Calculated properties

When the (301) surface of CdIn (space group I41/a) is calculated with DFT (r2SCAN), the surface energy is 0.42 J/m2.
We ran DFT (r2SCAN) on SSe$_3$ (space group P3$_1$21, #152) (carriers: holes, per-atom: 0.1) and found that its superconducting temperature with 0.1 holes per atom in r2SCAN is 4.4 K, its superconducting temperature by anisotropic theory with 0.1 holes per atom in r2SCAN is 4.4 K, its electron-phonon coupling λ with 0.1 holes per atom in r2SCAN is 0.86 and its logarithmic mean energy of the phonons that couple with 0.1 holes per atom in r2SCAN is 7.4 meV.
When MoSeTe (space group R3m, #160) is calculated with vdW-DF-cx, the net magnetic moment is 0.00 μB/atom.
When BaLa2In2O7 (space group P42/mnm) (temperature: 300) is calculated with Boltzmann equation in PET-MAD, on a structure that the potential relaxed and DFT didn't, the mean lattice thermal conductivity at 300 K by the Boltzmann equation in a learned potential is 2.19 W/(m K), the lattice thermal conductivity in its best direction at 300 K by the Boltzmann equation in a learned potential is 2.28 W/(m K), the lattice thermal conductivity in its worst direction at 300 K by the Boltzmann equation in a learned potential is 2.01 W/(m K), the ratio of the best direction's lattice thermal conductivity to the worst's at 300 K by the Boltzmann equation in a learned potential is 1.13, the mean lattice thermal conductivity with one isotope of each element at 300 K by the Boltzmann equation in a learned potential is 2.19 W/(m K) and the mean width of the phonons, as a share of their frequency, at 300 K by the Boltzmann equation in a learned potential is 4.53 %.
We ran DFT (r2SCAN) on GeScTe (space group P4/nmm, #129) and found that its logarithmic mean energy of the phonons that couple in r2SCAN is 13.1 meV, its London penetration depth without defects in r2SCAN is 48 nm, its coherence length without defects in r2SCAN is 134 nm, its spread of the superconducting gap over the Fermi surface in r2SCAN is 64 % and its product of λ and the phonons' mean square energy in r2SCAN is 186 meV².
We ran derived from AMSET without the carriers' screening of phonons (r2SCAN's bands fitted to HSE06's, with spin-orbit coupling), and from the phonons' Boltzmann equation (r2SCAN+rVV10) on Bi4CuRh4SnIr3Te3Se8 (space group R3) (temperature: 300) and found that its peak figure of merit with electrons at 600 K for the lattice scaled from 300 K is 0.85.
When CoIr2Se4 (space group Fd-3m) is calculated with DFT (r2SCAN), the net magnetic moment is 0.00 μB/atom.
We ran r2SCAN, of the electrons alone, at long wavelengths on ordered Sc$_{0.5}$Ga$_{0.5}$N (space group Pmc2$_1$, #26) and found that its birefringence is 0.036 and its refractive index is 2.437.